Task: estimate the HISS result for a (100) slab of cobalt germanide (Co$_2$Ge) (roughly 7 angstroms thick).
Answer: net magnetic moment 1.02 μB per atom

Q: What does rev-vdW-DF2 give for a two-dimensional structure of iron rhodium selenide (FeRhSe$_2$) in P$\bar{4}$m2, tetragonal (3-layer stack)?
A: The density of states within about 0.2 eV of the Fermi level is 0.444 states/eV per atom.

Task: estimate the LDA result for Ca$_4$Sb$_2$N (100) in I4/mmm, tetragonal (4.7 Å thick film).
Answer: work function 4.10 eV

Task: estimate the r²SCAN result for a neutral Nb-site vacancy in Ta$_3$NbC$_2$N$_2$ in P3m1, trigonal (supercell of 32 atoms).
Answer: density of states within about 0.4 eV of the Fermi level 0.459 states/eV per atom

Task: estimate the HSE06 result for the (100) surface of InCrO3 in Pnma (10.7 Å film) (remark: not the ground state).
Answer: mean distance to the nearest neighbour 1.974 Å, distance between the film's outermost nuclei 9.712 Å and shortest distance between two atoms 1.857 Å

Q: What does N12 give for a two-dimensional structure of tantalum tungsten molybdenum sulfide (Ta$_2$W$_2$MoS$_{10}$) in Cm, monoclinic (1L nanosheet) (remark: doubtful: it includes the strain energy of another functional's geometry)?
A: The formation energy is -0.93 eV per atom.

Task: estimate the TASK result for a Se-on-C substitution in magnesium carbide (MgC$_2$) in P4$_2$/mnm, tetragonal (1 of 32 replaced).
Answer: net spin moment of the cell 1.999 μB and largest spin moment on one atom 0.686 μB

Task: estimate the SevenNet-0 (machine-learned potential) result for Si substituting for P in Rb2Mg3GeP4 in C222 (1 in 16).
Answer: substitution energy 1.86 eV

Task: estimate the PBEsol result for Co6BSn2 in Fm-3m.
Answer: net magnetic moment 0.06 μB per atom

Task: estimate the vdW-DF result for palladium thallium fluoride (PdTl$_2$F$_5$) in P4/mmm, tetragonal.
Answer: density of states within about 0.4 eV of the Fermi level 0.122 states/eV per atom

Q: What does MACE-MPA-0 (machine-learned potential) give for the (100) facet of La$_3$Cu$_2$Sn$_2$ intermetallic in Immm, orthorhombic (6.6 Å thick film)?
A: The surface energy is 0.90 J/m².

Task: estimate the r²SCAN result for an Ag-on-Ti substitution in titanium molybdenum silicide (Ti$_2$Mo$_3$Si$_3$) in C2/c, monoclinic (1 of 8 replaced).
Answer: substitution energy 2.85 eV

Q: What does HSE06 give for Cs substituting for K (site 2 of 3) in K3NaCu2P2 in Pm (1 in 12) (remark: doubtful: it includes the strain energy of another functional's geometry)?
A: The substitution energy is 0.46 eV.

Task: estimate the PBEsol result for a Bi-on-As substitution (site 1 of 3) in calcium manganese nickel arsenide (Ca$_2$MnNi$_3$As$_4$) in C222, orthorhombic (1 of 12 replaced).
Answer: lattice constant a 5.828 Å, lattice constant b 5.833 Å, lattice constant c 9.829 Å, mean distance from the doped site to its 4 nearest neighbours 2.554 Å and change in volume per atom 2.886 %

Task: estimate the HSE06 result for a Ta-on-Nb substitution (site 2 of 2) in calcium niobium oxide (Ca$_2$Nb$_3$O$_8$) in C2/m, monoclinic (1 of 6 replaced) (remark: doubtful: the average over energy may be far from the value at the Fermi level itself, and can even change the other way).
Answer: density of states within about 0.4 eV of the Fermi level 0.014 states/eV per atom

Q: What does r2SCAN+SOC give for the (100) facet of cesium magnesium bromide (Cs$_2$MgBr$_4$) in I4/mmm, tetragonal (5.4 Å thick film)?
A: The calculated band gap is 4.44 eV.